formula; symmetry; method; interband imaginary permittivity ε″ at 0.5 eV; interband imaginary permittivity ε″ at 0.75 eV; interband imaginary permittivity ε″ at 1 eV; interband imaginary permittivity ε″ at 1.25 eV; interband imaginary permittivity ε″ at 1.5 eV; interband imaginary permittivity ε″ at 2 eV
orthorhombic LiBaTl4; Cmcm; r2SCAN meta-GGA; 108; 76; 52; 33; 26; 14